Relaxed structures from a DFT study of In on Hf's site near the interface of amorphous HfO2 on amorphous In3GaZn2O8

They can include metastable forms and reference structures, such as a clean host or a free molecule. Learned potentials proposed many of the starting structures, and made any amorphous part.

A periodic cell (Ga20Hf79In61O320Zn40, charge +1), relaxed in HSE06:
520
Lattice="11 11 0 -11 11 0 0 0 26.6804" pbc="T T T"
O 4.34 5.761 0.312
In 1.715 9.229 0.274
O 4.337 16.794 0.328
In 1.716 20.247 0.255
O -5.941 11.025 0.517
O 5.043 11.024 0.528
O -7.525 8.296 0.714
O 3.474 8.271 0.709
Ga 0.819 15.072 0.745
Ga 0.821 4.069 0.754
O -0.504 5.383 0.917
O -0.498 16.393 0.886
In -1.362 1.812 0.957
In -1.366 12.822 0.954
O 0.405 7.772 1.12
Zn -5.925 12.884 1.107
Zn 5.06 12.88 1.105
O 0.407 18.777 1.087
O -3.97 5.304 1.43
Zn -4.103 7.386 1.424
Zn 6.895 7.385 1.421
O -3.966 16.294 1.401
O -3.573 9.686 1.474
O 7.449 9.665 1.461
O -2.151 18.337 1.498
O -2.15 7.353 1.57
In -1.397 9.395 1.797
In -1.389 20.387 1.777
O 0.597 2.579 1.91
In 4.845 9.508 1.949
O 0.693 10.204 1.901
In -9.097 11.94 1.927
In 1.896 11.934 1.938
O 0.597 13.583 1.901
O 0.696 21.207 1.89
O 1.935 5.058 1.963
In -6.146 9.522 1.955
O 1.93 16.064 1.96
In 3.659 6.516 2.091
In 3.657 17.532 2.109
Zn -3.784 11.411 2.335
Zn 7.214 11.406 2.291
In -2.102 16.276 2.334
In -2.107 5.268 2.36
Ga 0.733 6.453 2.408
O -7.437 13.149 2.433
O 3.552 13.148 2.433
Zn -5.054 15.137 2.448
Zn 5.927 15.126 2.434
Ga 0.73 17.465 2.385
O -1.765 11.414 2.483
O 9.235 11.405 2.481
O -4.547 13.289 2.508
O 6.439 13.279 2.514
O -1.828 3.206 2.781
O -5.625 7.63 2.761
O 5.377 7.618 2.753
O -1.823 14.218 2.766
O -7.893 10.41 2.918
O 3.107 10.4 2.918
Zn 3.022 3.816 3.268
O 2.122 7.354 3.261
Zn 3.018 14.819 3.265
O 2.108 18.367 3.255
O 4.604 5.035 3.437
O 4.6 16.039 3.439
O 5.766 10.694 3.539
O -5.244 10.706 3.559
O -0.519 16.993 3.634
O -0.512 5.977 3.659
In 1.523 9.243 3.694
In 1.522 20.257 3.695
Zn 4.209 11.837 3.838
O -0.757 9.098 3.886
Zn -6.806 11.842 3.854
O -0.758 20.093 3.873
In -0.002 3.342 4.01
Zn 7.758 13.436 3.971
Zn -3.226 13.452 3.969
In 0.002 14.349 3.996
O -3.108 5.631 4.248
O -3.111 16.629 4.228
O 0.649 1.275 4.318
O 0.65 12.281 4.305
In -1.07 11.117 4.523
In 9.928 11.112 4.522
In -5.246 6.58 4.665
In 5.752 6.582 4.66
In -1.782 7.391 4.673
In -1.777 18.39 4.677
O 1.845 3.99 4.754
O 1.844 14.993 4.754
O -3.74 8.1 4.875
O 7.266 8.098 4.868
O -3.004 11.682 4.939
O 7.995 11.674 4.945
In -4.388 9.938 5.332
In 6.617 9.936 5.321
O -7.55 12.307 5.516
O 3.459 12.31 5.497
O -1.202 14.681 5.632
O -1.198 3.677 5.65
O 3.816 6.899 5.673
O -9.173 9.301 5.745
O 1.829 9.287 5.742
O -3.938 14.102 5.679
O 7.064 14.095 5.687
O 3.811 17.908 5.675
Ga -2.912 15.662 5.847
Ga -2.912 4.653 5.858
In 2.588 5.254 6.217
In 1.517 12.107 6.246
In 2.592 16.256 6.218
O -6.277 9.706 6.338
O 4.723 9.704 6.317
In -9.49 12.1 6.265
O -4.682 16.522 6.349
O -4.691 5.514 6.355
Ga -7.669 8.468 6.521
Ga 3.336 8.462 6.511
O -0.362 11.012 6.526
O 10.627 11.013 6.536
O -1.113 7.905 6.556
O -1.105 18.907 6.556
Ga -6.757 11.404 6.925
Ga 4.246 11.402 6.904
In -3.387 12.432 6.945
Zn -5.493 14.601 6.869
Zn 5.504 14.596 6.881
Zn 0.303 9.151 6.976
In 7.615 12.421 6.951
Zn 0.303 20.159 6.987
O -3.572 10.369 7.208
O 7.415 10.358 7.209
O -5.444 12.575 7.404
O 5.555 12.569 7.399
O 3.831 4.257 7.488
O -2.195 5.294 7.463
O 1.02 5.487 7.499
O 3.827 15.26 7.496
O -2.187 16.299 7.451
O 1.011 16.496 7.485
In -0.435 3.954 7.673
In -0.434 14.956 7.659
O 0.837 2.228 7.932
Ga -1.856 7.025 7.947
O -8.273 11.279 7.931
O 2.726 11.276 7.905
O 0.84 13.234 7.91
Ga -1.846 18.027 7.949
O -1.936 2.296 8.08
O -1.931 13.303 8.067
Zn -4.637 6.048 8.174
O 2.816 8.095 8.246
Zn -4.625 17.052 8.17
O 2.8 19.105 8.254
In -0.711 11.561 8.556
In 10.292 11.567 8.577
O -3.467 7.547 8.745
O -3.456 18.542 8.749
O -4.663 15.083 8.808
O 6.327 15.08 8.818
O 0.472 9.748 8.864
O 0.466 20.755 8.877
Zn 1.478 6.7 8.986
Zn 1.466 17.707 8.977
In 7.027 9.647 9.092
In -3.968 9.653 9.089
O -0.592 7 9.292
Zn 2.138 12.916 9.334
O -0.59 18.008 9.303
Zn -5.577 12.326 9.417
Zn 5.418 12.312 9.409
Zn -8.871 12.924 9.372
In 4.307 4.466 9.526
In -8.396 9.779 9.541
In 2.619 9.77 9.518
In 4.296 15.468 9.542
O -5.967 10.392 9.587
O 5.006 10.379 9.585
O -1.967 10.032 9.736
O 9.028 10.029 9.745
O 7.281 12.242 9.745
O -3.71 12.26 9.742
In -2.992 3.343 9.761
O -0.98 4.218 9.799
O -5.743 6.423 9.829
O 5.27 6.414 9.831
In -2.983 14.35 9.755
O -0.97 15.228 9.794
O -7.011 13.462 9.905
O 3.982 13.454 9.878
Ga -0.499 8.779 10.25
O 2.674 5.637 10.267
O 2.647 16.647 10.258
Ga -0.508 19.791 10.272
O -0.584 1.184 10.532
O -0.587 12.191 10.502
O 1.336 8.011 10.706
O 2.319 11.437 10.723
O 1.322 19.034 10.73
Ga -1.21 5.884 10.783
O -8.686 11.44 10.761
Ga -1.203 16.891 10.791
In -4.007 7.048 10.985
In 7 7.034 10.993
In 3.782 7.174 11.138
In 3.756 18.181 11.128
O 1.649 2.957 11.193
O -3.006 5.257 11.177
O -4.329 9.079 11.185
O 6.637 9.053 11.161
O 1.65 13.955 11.19
O -2.992 16.251 11.182
O -1.843 7.643 11.318
In -2.481 11.567 11.252
In 8.518 11.563 11.262
O -1.841 18.646 11.34
O -7.414 9.146 11.536
Ga -5.825 10.128 11.545
Ga 5.161 10.117 11.543
In -0.393 3.019 11.584
O 3.565 9.138 11.561
In -0.39 14.017 11.562
O -2.493 2.69 11.786
Zn 0.747 11.356 11.795
O -2.483 13.695 11.784
Zn -10.254 11.368 11.853
In -7.433 12.917 11.934
In 3.557 12.915 11.903
In 2.041 4.769 12.122
O -0.199 9.664 12.067
O 4.037 15.06 12.114
In 2.024 15.772 12.121
O -0.223 20.674 12.107
O -0.126 5.22 12.171
O -5.556 11.887 12.24
O 5.42 11.883 12.221
O -6.95 15.047 12.185
O -0.136 16.22 12.191
O -5.611 6.751 12.543
O 5.399 6.746 12.557
In 1.325 8.306 12.776
In 1.288 19.308 12.801
Zn -2.969 4.2 12.915
Zn -2.932 15.199 12.923
O 8.05 10.674 13.038
In -1.879 8.77 13.07
O -2.864 10.724 13.078
O -0.159 12.491 13.12
In -1.905 19.766 13.105
O -0.155 1.521 13.164
O 2.601 6.581 13.198
O 2.572 17.59 13.181
Ga 4.983 5.103 13.318
Ga 4.967 16.098 13.27
O 2.643 11.987 13.549
O -8.35 12.027 13.59
O -5.78 9.867 13.675
O 5.229 9.858 13.671
O 6.382 15.113 13.833
O -0.301 7.484 13.852
O -4.552 15.189 13.884
O -0.323 18.469 13.899
O 1.239 3.941 13.966
Zn 5.891 8.046 13.995
Zn -5.135 8.052 13.975
O 1.225 14.915 13.972
O -3.276 7.749 14.102
O -3.262 18.664 14.128
Hf -4.636 11.439 14.225
Hf 6.353 11.455 14.186
Zn 3.392 10.338 14.312
Zn -7.613 10.369 14.328
O -1.813 4.604 14.42
Hf -0.032 5.577 14.372
Hf -0.037 16.561 14.399
O -1.775 15.532 14.468
O -8.773 8.787 14.642
Zn -1.246 11.665 14.589
Hf 1.206 12.981 14.634
Hf 1.207 2.04 14.694
O 2.218 8.77 14.652
Zn 9.791 11.765 14.704
O 4.292 16.314 14.999
O 4.374 5.343 15.074
O -5.718 12.984 15.141
O 5.192 12.961 15.112
Hf 3.12 18.011 15.333
Hf 3.124 7.007 15.352
O 0.47 10.947 15.358
O -10.506 10.98 15.391
O -2.937 11.535 15.412
O 8.057 11.553 15.367
Zn -2.727 6.725 15.577
O -0.576 13.4 15.594
O -0.542 2.469 15.671
O -6.122 7.99 15.667
O 4.87 8.019 15.673
Zn -2.714 17.718 15.671
O 1.479 5.93 15.834
Hf -5.123 14.941 15.841
Hf 5.78 14.931 15.795
O 1.468 16.922 15.832
O -1.002 5.969 16.249
O -5.145 10.78 16.181
O 5.859 10.813 16.161
O 2.436 13.322 16.213
O -8.515 13.418 16.239
O 3.124 10.701 16.267
O -7.874 10.75 16.283
Hf -1.747 3.883 16.439
O -4.097 5.496 16.394
O 7.453 13.871 16.416
Hf -1.631 14.753 16.44
O -1.03 16.882 16.359
O -3.465 13.867 16.496
O -3.936 16.415 16.635
Hf -9.621 9.769 16.667
Hf 1.356 9.75 16.655
Hf 4.315 12.214 16.839
Hf -6.655 12.245 16.855
O 7.56 8.042 17.02
O -3.364 7.965 17.066
Hf -5.197 8.953 17.191
Hf 5.755 9.038 17.177
O 2.476 18.852 17.24
O 2.468 7.869 17.276
Hf -3.209 11.946 17.342
Hf 7.766 11.979 17.309
O 4.524 14.457 17.337
O -0.217 19.32 17.343
O -0.221 8.32 17.376
O -6.307 14.438 17.375
O 0.129 4.146 17.603
Hf 0.62 6.438 17.646
O 9.449 10.745 17.639
O 0.164 15.068 17.586
O -1.539 10.721 17.684
Hf 0.683 17.484 17.663
Hf 2.004 3.348 17.918
Hf 2.132 14.346 17.869
O -1.763 2.129 18.231
O -2.368 4.703 18.208
O -1.668 13.142 18.201
O -5.059 12.295 18.329
O 5.923 12.335 18.298
Hf -1.984 19.865 18.288
Hf -3.925 6.051 18.352
O -5.693 7.419 18.435
O 5.235 7.48 18.431
Hf -1.973 8.834 18.352
O -6.507 9.919 18.52
O -3.784 10.05 18.523
O 4.454 9.98 18.528
O 7.192 10.094 18.516
O -9.716 10.71 18.458
O 1.281 10.722 18.451
Hf -4.155 17.211 18.474
O 2.164 5.219 18.713
O -7.639 12.919 18.678
O 3.369 12.889 18.68
O 2.203 16.197 18.712
O -2.607 15.588 18.908
O 0.892 2.164 19.125
O 0.955 13.195 19.149
Hf -0.523 0.595 19.215
Hf -0.49 11.581 19.216
O 5.966 15.819 19.302
Hf -0.962 3.71 19.435
Hf -7.367 8.178 19.402
Hf 3.53 8.229 19.396
O -5.203 15.94 19.443
O -0.252 16.83 19.445
O -2.71 18.285 19.407
O -0.331 5.905 19.51
O -2.658 7.225 19.508
Hf -5.777 14.04 19.462
Hf 5.229 14.018 19.46
Hf -0.693 14.655 19.472
O 1.454 7.769 19.75
O 1.513 18.741 19.698
O -0.972 20.518 19.941
O -0.988 9.54 19.996
Hf -5.114 10.715 20.029
Hf 5.892 10.735 20.047
Hf -8.513 11.704 20.085
Hf 2.5 11.716 20.113
O -2.425 15.584 20.341
O 6.81 13.448 20.517
O -4.157 13.529 20.474
Hf 1.507 5.814 20.636
Hf 1.559 16.826 20.645
O -1.183 1.969 20.69
O -2.312 4.522 20.721
O 3.581 6.64 20.651
O -8.293 9.74 20.727
O 2.688 9.744 20.747
O -6.48 12.067 20.721
O 4.504 12.069 20.739
O -1.146 12.999 20.697
O 3.627 17.593 20.67
O -5.94 9.049 20.902
O 5.048 9.072 20.893
O 0.471 4.019 21.033
O -10.377 11.214 20.988
O 0.627 11.214 21.003
Hf -1.71 6.356 21.147
O -6.78 14.685 21.139
O 0.502 15.015 21.101
In -1.659 17.474 21.055
Hf 0.681 9.101 21.215
O 4.289 14.707 21.159
Hf 0.697 20.094 21.173
O 7.304 10.642 21.406
O -3.695 10.66 21.395
O -8.712 12.928 21.727
O 2.291 12.936 21.75
O 0.095 7 21.888
O 0.19 18.036 21.853
Hf -3.48 14.488 22.016
Hf 7.49 14.491 22.006
Hf 0.301 2.162 22.075
O -2.962 7.619 22.109
Hf 0.307 13.125 22.14
O -2.998 18.61 22.118
Hf 4.376 5.497 22.175
Hf 4.397 16.506 22.248
O -4.587 5.212 22.396
O -4.617 16.174 22.372
O 2.252 5.643 22.526
O 2.278 16.647 22.54
Hf 3.903 9.136 22.602
Hf -7.098 9.163 22.605
Hf -6.861 13.169 22.648
Hf -2.806 9.533 22.674
Hf 8.183 9.507 22.681
Hf 4.153 13.161 22.675
O 1.959 8.57 22.825
O -0.788 9.416 22.801
O 1.969 19.612 22.821
O -0.794 20.41 22.774
O -2.17 16.147 22.875
O -2.141 5.36 23.073
O 4.198 11.039 23.12
O -6.795 11.062 23.118
O 4.795 7.356 23.243
O -4.769 13.388 23.204
O -2.099 2.612 23.274
O -6.205 7.391 23.27
O 6.195 13.363 23.261
O -2.063 13.542 23.265
O 4.054 4.071 23.621
O 0.586 0.689 23.709
O 0.598 11.671 23.734
O 4.047 15.058 23.651
Hf -3.735 17.542 23.735
O 0.421 3.259 23.815
Hf -3.731 6.588 23.81
Hf 1.354 6.869 23.829
O 0.448 14.25 23.835
Hf 1.364 17.894 23.804
O -3.729 8.648 24.273
O 7.253 8.614 24.281
O -2.385 10.893 24.264
O 8.608 10.897 24.259
Hf -1.287 15.236 24.519
Hf -1.285 4.22 24.555
O 3.212 12.826 24.573
O -7.793 12.853 24.558
Hf -0.491 10.24 24.709
Hf -3.445 12.694 24.657
Hf 7.541 12.695 24.674
Hf -0.487 21.248 24.669
O -7.239 9.226 24.846
O 3.771 9.194 24.834
O -0.06 5.912 24.912
O -4.862 11.213 24.923
O 6.136 11.196 24.942
O -0.037 16.909 24.86
O -5.24 5.821 25.006
O 5.788 5.823 25.005
O 2.819 6.311 25.039
O 2.82 17.328 25.041
O 0.589 8.505 25.245
O 0.593 19.509 25.227
Hf 1.159 1.906 25.253
Hf -6.868 11.143 25.264
Hf 4.129 11.113 25.266
Hf 1.169 12.903 25.277
O -2.492 17.173 25.321
O -2.982 14.52 25.421
O -2.975 3.512 25.467
O -2.576 6.241 25.48
Hf 3.831 4.334 25.589
Hf -6.504 7.412 25.593
Hf 4.514 7.386 25.577
Hf 3.84 15.358 25.616
Hf -3.708 9.911 26.083
Hf 7.299 9.885 26.069
O -0.151 0.562 26.181
O -0.417 3.114 26.206
O -1.705 9.149 26.223
O -0.152 11.567 26.201
O -0.426 14.121 26.195
O -1.699 20.134 26.188
O 2.146 3.519 26.27
Zn -4.244 4.686 26.307
O 2.157 14.516 26.281
Zn -4.268 15.649 26.293
Hf -0.957 18.11 26.326
Hf -0.972 7.108 26.371
O -5.749 14.177 26.383
O 5.253 14.213 26.427
O -8.619 11.306 26.5
O 2.377 11.28 26.505
O -4.952 8.316 26.569
O 6.031 8.318 26.581
O -3.041 11.98 26.611
O 7.955 11.967 26.626
